Computed values

Compound & System & Theory & Remark & Binding energy of the occupied level numbered 2 from the HOMO, degenerate sets counted once [eV] & Binding energy of the occupied level numbered 3 from the HOMO, degenerate sets counted once [eV] & Binding energy of the occupied level numbered 4 from the HOMO, degenerate sets counted once [eV] & Binding energy of the occupied level numbered 5 from the HOMO, degenerate sets counted once [eV] & Binding energy of the occupied level numbered 6 from the HOMO, degenerate sets counted once [eV] & Binding energy of the occupied level numbered 7 from the HOMO, degenerate sets counted once [eV] \\
\hline
gaseous Al(Me-amd) & name: (N,N'-dimethylacetamidinato)aluminium & G0W0@ωB97X-D3(BJ)//ωB97X-D3(BJ) & not checked against measurements & 8.3 & 11.4 & 12.0 & 12.1 & 13.8 & 14.4 \\
gaseous Te(OH)(OMe) & name: hydroxo(methoxo)tellurium & G0W0@ωB97X-D3(BJ)//ωB97X-D3(BJ) & not checked against measurements & 10.9 & 11.3 & 12.6 & 13.1 & 14.8 & 15.6 \\
gaseous InCl2(OPh) & name: dichloro(phenoxo)indium & G0W0@ωB97X-D3(BJ)//ωB97X-D3(BJ) & not checked against measurements & 9.4 & 11.2 & 12.0 & 12.2 & 12.8 & 12.9 \\
gaseous AlMe2(OPh) & name: dimethyl(phenoxo)aluminium & G0W0@ωB97X-D3(BJ)//ωB97X-D3(BJ) & not checked against measurements & 9.1 & 10.3 & 11.1 & 11.9 & 12.2 & 12.6 \\